r2SCAN molecular dynamics run on GaN(0001), with H on three in four of the top Ga atoms, recoil ejection of N from the surface, kick along the outward normal to the N atom, which has 4 N-Ga bonds to the surface and lies 2.31 Å below the highest atom, 1.05 nm² cell at 0 K, one trajectory after a recoil of 11.93 eV finished: backward pull on the N atom 4.29 fs into the trajectory = 3.77 eV/Å, backward pull on the N atom 8.95 fs into the trajectory = 4.15 eV/Å, backward pull on the N atom 13.29 fs into the trajectory = 5.60 eV/Å, backward pull on the N atom 20.12 fs into the trajectory = 3.30 eV/Å, backward pull on the N atom 27.63 fs into the trajectory = 2.77 eV/Å, backward pull on the N atom 37.94 fs into the trajectory = 0.91 eV/Å